First-principles data

AsGa3N4 (R3m) was studied in MS0, where its D(E) averaged from about 0.2 eV below to about 0.2 eV above E_F equals 0.464 states/eV per atom.
fcc Cu (+2% uniaxial deformation along [110], cell otherwise fixed) was studied in DFT-LDA, where its D(E) averaged from about 0.2 eV below to about 0.2 eV above E_F equals 0.280 states/eV per atom, its mean carrier speed at the Fermi energy equals 11.50 10⁵ m/s, its unscreened plasma energy averaged over polarisation directions equals 9.397 eV, its directionally averaged resistivity–mean free path product equals 6.444 10⁻¹⁶ Ω m², its E(ε) − E(0) equals 4.064 meV atom⁻¹ and its uniaxial stress σ (positive in tension) equals 5.853 GPa. In experiments on unstrained Cu (Fm-3m), the plasma energy is 9.3 eV (bulk, Drude parameter).
Within mBEEF, HfTiPdCu (P4mm) is found to have a D(E) averaged from about 0.2 eV below to about 0.2 eV above E_F of 0.516 states/eV per atom and a mean carrier speed at the Fermi energy of 3.979 10⁵ m/s.
Within DFT (r2SCAN), BaCaCdAg (Amm2) is found to have a D(E) averaged from about 0.2 eV below to about 0.2 eV above E_F of 0.737 states/eV per atom, a mean carrier speed at the Fermi energy of 4.097 10⁵ m/s, an unscreened plasma energy averaged over polarisation directions of 3.469 eV and a directionally averaged resistivity–mean free path product of 22.27 10⁻¹⁶ Ω m².
Within r2SCAN+D3(BJ)-ATM, WNb3C4 (P-6m2) is found to have a D(E) averaged from about 0.2 eV below to about 0.2 eV above E_F of 0.685 states/eV per atom.
BaCuGe3 (I4mm) was studied in optPBE-vdW, where its D(E) averaged from about 0.2 eV below to about 0.2 eV above E_F equals 0.261 states/eV per atom.
CoB (I41/amd) was studied in TPSS, where its D(E) averaged from about 0.2 eV below to about 0.2 eV above E_F equals 0.680 states/eV per atom and its E − E(Cmcm) equals 21.42 meV atom⁻¹.
CoNi2Ag (R-3m) was studied in r2SCAN-L, where its D(E) averaged from about 0.2 eV below to about 0.2 eV above E_F equals 1.132 states/eV per atom, its mean carrier speed at the Fermi energy equals 3.136 10⁵ m/s, its spin polarization near the Fermi level equals -72.52 % and its largest local spin magnetic moment μ_spin equals 1.834 μ_B.
WAu (Cmme) (lattice fixed to that of NbAu) was studied in hybrid DFT (HSE06), where its D(E) averaged from about 0.2 eV below to about 0.2 eV above E_F equals 0.489 states/eV per atom and its mean carrier speed at the Fermi energy equals 6.496 10⁵ m/s.
Within DFT-LDA, ZrVSe4 (C2/m) is found to have a D(E) averaged from about 0.2 eV below to about 0.2 eV above E_F of 0.655 states/eV per atom, a spin polarization near the Fermi level of 79.29 % and a largest local spin magnetic moment μ_spin of 1.166 μ_B.
orthorhombic WP ((001)-plane biaxial strain: +3%) was studied in DFT (PBEsol), where its D(E) averaged from about 0.2 eV below to about 0.2 eV above E_F equals 0.438 states/eV per atom, its E(ε) − E(0) equals 24.65 meV atom⁻¹ and its avg. in-plane stress (+ = tension) equals 8.705 GPa.
Within hybrid DFT (HSE06), TiWInC (P-6m2) is found to have a D(E) averaged from about 0.2 eV below to about 0.2 eV above E_F of 0.366 states/eV per atom.
Ni4Zn3Al (I4/mmm) was studied in WC, where its D(E) averaged from about 0.2 eV below to about 0.2 eV above E_F equals 0.384 states/eV per atom.
AgPd2Sn (P4mm) was studied in WC, where its D(E) averaged from about 0.2 eV below to about 0.2 eV above E_F equals 0.507 states/eV per atom.
Within hybrid DFT (HSE06), BaAg2As2 (P4/mmm) is found to have a D(E) averaged from about 0.2 eV below to about 0.2 eV above E_F of 0.268 states/eV per atom.
VRu3 (Pm-3m) was studied in DFT (PBEsol), where its D(E) averaged from about 0.2 eV below to about 0.2 eV above E_F equals 1.143 states/eV per atom, its mean carrier speed at the Fermi energy equals 4.360 10⁵ m/s, its shear modulus (VRH average) equals 158.5 GPa, its modulus of elasticity (Hill average) equals 405.4 GPa, its C11 equals 454.2 GPa and its C12 equals 231.6 GPa.
Within DFT (r2SCAN), Ga3Al2P2Bi3 (R3m) is found to have a D(E) averaged from about 0.2 eV below to about 0.2 eV above E_F of 0.037 states/eV per atom.
Cu2HgPbS4 (I-42m) was studied in LAK, where its D(E) averaged from about 0.2 eV below to about 0.2 eV above E_F equals 0.252 states/eV per atom.
TiNb3C2P2 (P3m1) was studied in hybrid DFT (HSE06), where its D(E) averaged from about 0.2 eV below to about 0.2 eV above E_F equals 0.223 states/eV per atom, its shear modulus (VRH average) equals 163.1 GPa, its modulus of elasticity (Hill average) equals 398.5 GPa, its C11 equals 407.5 GPa, its C12 equals 121.1 GPa and its C13 equals 166.2 GPa.
Rh3CuAl4 (P4/mmm) was studied in DFT (PBEsol), where its D(E) averaged from about 0.2 eV below to about 0.2 eV above E_F equals 0.227 states/eV per atom.
Within WC, BaCrF6 (R-3m) is found to have a D(E) averaged from about 0.2 eV below to about 0.2 eV above E_F of 0.906 states/eV per atom, a spin polarization near the Fermi level of 100 % and a largest local spin magnetic moment μ_spin of 1.855 μ_B.
Within SCAN, Zr2AlSb3 (P-4m2) is found to have a D(E) averaged from about 0.2 eV below to about 0.2 eV above E_F of 0.346 states/eV per atom.
Within HISS, Ca4Co (Pm-3m) is found to have a D(E) averaged from about 0.2 eV below to about 0.2 eV above E_F of 0.605 states/eV per atom, a shear modulus (VRH average) of 15.85 GPa, a modulus of elasticity (Hill average) of 39.65 GPa, a C11 of 49.76 GPa, a C12 of 14.98 GPa and a C44 of 14.89 GPa.
Within rSCAN, MgAuPd2 (P4/mmm) is found to have a D(E) averaged from about 0.2 eV below to about 0.2 eV above E_F of 0.460 states/eV per atom and a mean carrier speed at the Fermi energy of 5.803 10⁵ m/s.
Within DFT-LDA, L12 Ni3Sn is found to have a D(E) averaged from about 0.2 eV below to about 0.2 eV above E_F of 0.663 states/eV per atom and a mean carrier speed at the Fermi energy of 1.598 10⁵ m/s.
Within rev-vdW-DF2, TaVGa2 (Amm2) ((001) in-plane biaxial strain of +1.6%, no out-of-plane cell relaxation) is found to have a D(E) averaged from about 0.2 eV below to about 0.2 eV above E_F of 0.374 states/eV per atom and a mean carrier speed at the Fermi energy of 3.215 10⁵ m/s.
Within HISS, Ti3Ag (Pm-3n) is found to have a D(E) averaged from about 0.2 eV below to about 0.2 eV above E_F of 0.715 states/eV per atom.
Mg2Hf2Ti (I4/mmm) was studied in DFT (PBEsol), where its D(E) averaged from about 0.2 eV below to about 0.2 eV above E_F equals 0.684 states/eV per atom, its shear modulus (VRH average) equals 43.09 GPa, its modulus of elasticity (Hill average) equals 107.6 GPa, its C11 equals 163.2 GPa, its C12 equals 17.06 GPa and its C13 equals 45.06 GPa.
SnPtS2Te2 (P3m1) was studied in mBEEF, where its D(E) averaged from about 0.2 eV below to about 0.2 eV above E_F equals 0.239 states/eV per atom.
Within TPSS, Zr3MoRh2 (P4/mmm) is found to have a D(E) averaged from about 0.2 eV below to about 0.2 eV above E_F of 0.671 states/eV per atom.
La2InGa3Al4 (Amm2) was studied in rMS-RPBEl, where its D(E) averaged from about 0.2 eV below to about 0.2 eV above E_F equals 0.506 states/eV per atom.
Mn3PdC (Pm-3m) was studied in DFT (PBEsol) (remark: not the ground state), where its D(E) averaged from about 0.2 eV below to about 0.2 eV above E_F equals 0.835 states/eV per atom, its spin polarization near the Fermi level equals 25.09 % and its largest local spin magnetic moment μ_spin equals 2.471 μ_B.